r2SCAN+rVV10 run on P21/c Pt5Se4(001) on P-62m Pd2Si(10-10) finished: work of separation per unit area = 1.83 J m⁻², shortest nearest-neighbour distance across the interface = 2.33 Å, V_CPD = 0.55 eV
r2SCAN+rVV10 run on I-42m Cu2CdSiTe4(001) on Fdd2 Sr3P4(100) finished: work of separation per unit area = 0.43 J m⁻², potential step due to the interface dipole = 0.70 eV
r2SCAN+rVV10 run on Fm3̄m Ir(111) on P3₁21 GeO₂(101̄1) (remark: this method failed a lab check: work of separation) finished: work of separation per unit area = 1.93 J m⁻²
r2SCAN+rVV10 run on Pnma Ca2Si(100) on R-3m B(10-11) finished: work of separation per unit area = 2.27 J m⁻², potential step due to the interface dipole = -2.60 eV
r2SCAN+rVV10 run on Fd3̄m Si(111) on P3̄m1 PtS₂(0001) finished: work of separation per unit area = 0.89 J m⁻², potential step due to the interface dipole = -1.09 eV
r2SCAN+rVV10 run on Cmcm ZrSi₂(010) on F4̄3m SiGe(110) (remark: this method failed a lab check: work of separation) finished: work of separation per unit area = 2.32 J m⁻²
r2SCAN+rVV10 run on I4̄2d MgGeP₂(001) on P4̄m2 InGaP₂(001) [zincblende (100)] finished: work of separation per unit interface area = 2.30 J m⁻²
r2SCAN+rVV10 run on Cmce CoGe₂(110) on I4̄2d CuGaSe₂(101) (remark: this method failed a lab check: work of separation) finished: work of separation per unit area = 1.27 J m⁻²
r2SCAN+rVV10 run on Ia3̄d Y₃Al₅O₁₂(110) on F4̄3m NbFeSb(110) finished: work of separation per unit area = 1.80 J m⁻², potential step due to the interface dipole = -0.86 eV
r2SCAN+rVV10 run on I4̄2d SiO₂(001) on Pm3̄m RbCaF₃(100) finished: work of separation per unit area = 0.57 J m⁻², potential step due to the interface dipole = 1.51 eV
r2SCAN+rVV10 run on P63/mcm Zr5Al3C(0001) on P-62m CaAgAs(10-10) (remark: this method failed a lab check: work of separation) finished: work of separation per unit area = 2.18 J m⁻²
r2SCAN+rVV10 run on P-3c1 Mg4Ta2O9(0001) on Fd-3m C(111) finished: work of separation per unit area = 0.54 J m⁻², shortest nearest-neighbour distance across the interface = 2.55 Å